Calculated properties

DFT-r2SCAN run on tetragonal Ge₂LaNiRu (P4/nmm), lattice parameters set to LaNiRuSn₂ values finished: electronic DOS in a window of about ±0.2 eV centered on the Fermi energy = 0.530 states/eV per atom
DFT-PBEsol run on tetragonal Br₅Cs₂IMo (I4mm), ε_biax = -0.75% in the (001) plane finished: electronic DOS in a window of about ±0.2 eV centered on the Fermi energy = 0.644 states/eV per atom, near-E_F spin polarization = 100 %, maximum site-projected spin moment = 1.644 μB, strain energy = 0.209 meV atom⁻¹, average of the two in-plane principal stresses (tension taken as positive) = -0.118 GPa
MS1 run on orthorhombic Co₃Ir₂Rh (Pmm2) finished: electronic DOS in a window of about ±0.2 eV centered on the Fermi energy = 1.092 states/eV per atom, near-E_F spin polarization = -20.94 %, maximum site-projected spin moment = 1.970 μB
DFT-r2SCAN run on hexagonal FeNb₆Sb₂ (P6̄2m) finished: electronic DOS in a window of about ±0.2 eV centered on the Fermi energy = 0.663 states/eV per atom, polycrystalline shear modulus in the Voigt-Reuss-Hill approximation = 68.13 GPa, Hill Young's modulus E_H = 181.1 GPa, elastic modulus C11 = 282.8 GPa, elastic modulus C12 = 144.8 GPa, elastic modulus C13 = 124.2 GPa
DFT-r2SCAN run on tetragonal InMnPSr (P4/nmm) finished: electronic DOS in a window of about ±0.2 eV centered on the Fermi energy = 0.555 states/eV per atom, near-E_F spin polarization = -27.63 %, maximum site-projected spin moment = 3.988 μB
rev-vdW-DF2 run on trigonal Pt₂S₂Se₄Ta (P3m1), lattice parameters set to TaSn₂S₂Se₄ values finished: electronic DOS in a window of about ±0.2 eV centered on the Fermi energy = 0.301 states/eV per atom
AM05 run on tetragonal FePt₄Zn (P4/mmm), ε_biax = -1.5% in the (001) plane finished: electronic DOS in a window of about ±0.2 eV centered on the Fermi energy = 0.593 states/eV per atom, near-E_F spin polarization = -15.92 %, maximum site-projected spin moment = 2.896 μB
v2-sregTM run on AgRhSe2 (R-3m) finished: electronic DOS in a window of about ±0.2 eV centered on the Fermi energy = 0.183 states/eV per atom, average v_F = 2.259 10⁵ m/s
WC run on Pt2In (P63/mmc), +1% biaxial strain in the (0001) plane finished: electronic DOS in a window of about ±0.2 eV centered on the Fermi energy = 0.350 states/eV per atom, strain energy = 4.388 meV atom⁻¹, average of the two in-plane principal stresses (tension taken as positive) = 4.064 GPa
DFT (LDA) run on rhombohedral lanthanum iron oxide, +2% strain along [112̄0], no Poisson relaxation (remark: doubtful: the cells may differ in a second way, such as a distortion that only some of them made, so their differences needn't come from the stated change) finished: electronic DOS in a window of about ±0.2 eV centered on the Fermi energy = 0.480 states/eV per atom, near-E_F spin polarization = -47.21 %
DFT-PBEsol run on tetragonal AsIn₃N₂ (I4̄m2) finished: electronic DOS in a window of about ±0.2 eV centered on the Fermi energy = 0.180 states/eV per atom
DFT-PBEsol run on cubic CaCl₆In (Fm3̄m) finished: electronic DOS in a window of about ±0.2 eV centered on the Fermi energy = 1.125 states/eV per atom, polycrystalline shear modulus in the Voigt-Reuss-Hill approximation = 7.70 GPa, Hill Young's modulus E_H = 21.15 GPa, elastic modulus C11 = 68.88 GPa, elastic modulus C12 = 7.21 GPa, elastic modulus C44 = 1.38 GPa
WC run on NaCl-type gallium monophosphide finished: electronic DOS in a window of about ±0.2 eV centered on the Fermi energy = 0.534 states/eV per atom, average v_F = 8.397 10⁵ m/s
DFT-HSE06 run on monoclinic cobalt digermanide (C2/m) finished: electronic DOS in a window of about ±0.2 eV centered on the Fermi energy = 0.315 states/eV per atom
SCAN run on Ni3AgCuGa3 (Pmm2), at 12 GPa finished: electronic DOS in a window of about ±0.2 eV centered on the Fermi energy = 0.440 states/eV per atom
DFT-PBEsol run on SrCuS2 (Cmcm) finished: electronic DOS in a window of about ±0.2 eV centered on the Fermi energy = 0.143 states/eV per atom